Within DD-r2SCANH with spin-orbit coupling, triclinic AuC3Na5O9 [P-1] is found to have a calculated VBM–CBM gap of 4.00 eV.